Crystal	Case	Method	Result
transition state of the gas-phase protolysis Cu(iPr-amd) + HN(CH3)2 → Cu(N(CH3)2) + HiPr-amd	singlet path; HiPr-amd: N,N'-diisopropylacetamidine, iPr-amd: N,N'-diisopropylacetamidinate	ωB97X-D3(BJ)	length of the breaking Cu–N bond 1.92 Å; Mayer bond order of the breaking Cu–N bond 0.58; length of the breaking H–N bond 1.37 Å; Mayer bond order of the breaking H–N bond 0.49; length of the forming Cu–N bond 1.93 Å; MBO of the forming Cu–N bond 0.61
gas-phase protolysis Cu(iPr-amd) + (CH3)2NNH2 → Cu(CH3N(CH3)NH) + HiPr-amd	HiPr-amd: N,N'-diisopropylacetamidine, iPr-amd: N,N'-diisopropylacetamidinate	ωB97X-D3(BJ)	Cu-N bond length in the first product (bond formed by the reaction) 1.88 Å; Mayer bond order of the first product's new copper–nitrogen bond 1.05; Hirshfeld partial charge on the Cu atom of the first product 0.27 e; length of the new hydrogen–nitrogen bond in the second reaction product 1.01 Å; H–N Mayer bond order in the second product (new bond) 0.98
transition state of the gas-phase silylation Cu(dmap)2 + SiH2Cl2 → Cu(SiHCl2)(dmap) + Hdmap	doublet path, step 2 of 2; Hdmap: 1-dimethylamino-2-propanol, dmap: 1-dimethylamino-2-propoxide	ωB97X-D3(BJ)	Cu–N distance (bond broken in the reaction) 2.04 Å; MBO(Cu–N) for the bond broken during the reaction 0.80; H–Si distance (bond broken in the reaction) 2.23 Å; MBO(H–Si) for the bond broken during the reaction 0.34; separation of the copper and silicon atoms between which the reaction forms a bond 3.08 Å; MBO(Cu–Si) for the bond formed during the reaction 0.18